* Al5P3As2 (R3m), neutral Al-on-As antisite (site 2 of 2), 30-atom cell, from the pure elements: GGA-PBEsol formation enthalpy 3.70 eV